Calculated properties

* niobium hemicarbide in P-3m1, No. 164, -0.75% strain applied along the [11-20] axis: PBE mean transverse strain 0.230 %
* MoReTe4 in P-6m2: rev-vdW-DF2 volume 25.5 Å³ per atom
* Mg<sub>4</sub>S<sub>2</sub>TeSe in P-4m2, No. 115: PET-OMat-S (machine-learned potential) shear modulus (Hill average) 14.31 GPa, Young's modulus (Hill average) 38.85 GPa, elastic constant C11 70.22 GPa, elastic constant C12 26.74 GPa, elastic constant C13 40.31 GPa, elastic constant C33 53.36 GPa
* K<sub>2</sub>Zn<sub>3</sub>P<sub>2</sub>Cl<sub>2</sub> in Ima2, No. 46: PBE0@PBE calculated smallest direct gap 3.729 eV